First-principles data

Calculations on tetragonal BaK5Sb3Sr (I-4m2) with DFT-LDA (remark: doubtful: it includes the strain energy of another functional's geometry) yield a mixing energy relative to K5Sr2Sb3 and K5Ba2Sb3 in the I4/mmm structure of 4.563 meV per atom.